Simulation summary

adsorbate-free Mo (110) facet, surface Mo atom (bonded to 10 Mo, and to Mo of the adsorbate; level with the adsorbate-free surface's top heavy atom) beside reacted Mo(NtBu)2(NMe2)2 (split into C10H24MoN3 (on Mo) and C2H6N (on Mo)), adsorbate coverage of 0.65 per nm²
functional: r2SCAN on r2SCAN+rVV10 geometries
remark: other products may be lower
ground-state QTAIM charge of Mo: 0.01 e
Bader charge of Mo with the core hole (hole charge included): -0.49 e